{"compound": "orthorhombic MoO2F2 (molybdenum difluoride dioxide)", "space_group": "Cmcm, orthorhombic", "method": "r2SCAN+rVV10", "layer thickness between outermost atomic planes [Å]": 3.54, "layer-to-layer distance in the crystal [Å]": 4.09, "distance of closest approach between atoms of different layers [Å]": 2.80}
{"compound": "perovskite YGaO3", "space_group": "Pnma, orthorhombic", "system": "excess electron self-trapped as a small polaron", "method": "r2SCAN", "remark": "no self-trapped carrier was found", "self-trapping energy E_ST [eV]": 0.00}
{"compound": "hexagonal InGaO3(10-10) surface", "space_group": "P6_3/mmc, hexagonal", "system": "GaO2 termination above In2O2, from the bulk band edges", "method": "HSE06", "CBM depth below vacuum [eV]": 4.02}
{"compound": "Ba5Re3O15Cl", "space_group": "P63cm", "system": "interstitial Cl", "method": "r2SCAN with HSE06 band edges", "no. of unpaired electrons for defect charge +1": 0.00, "no. of unpaired electrons for defect charge 0": 1, "no. of unpaired electrons for defect charge -1": 0.00}